First-principles data

[r2SCAN ΔSCF] rocksalt magnesium oxide, point defect Li_Mg, charge -1, atom: Mg with 6 O at 2.04 to 2.11 Å, 4.2 Å from the defect (remark: such values missed their lab check, which had only other elements; the frozen core may make Mg's shifts 10 to 20% too large): change in magnesium 2p binding energy from its perfect-crystal value = -0.46 eV, initial-state contribution to the Mg 2p core-level shift relative to the perfect crystal = -0.45 eV, final-state contribution to the Mg 2p core-level shift relative to the perfect crystal = -0.01 eV